DFT results

compound	space group	system	theory	remark	surface formation energy [J m⁻²]
Mn2ZrWO8(010) surface	Cmmm	3.5 Å film	DFT-r2SCAN	not the ground state	0.54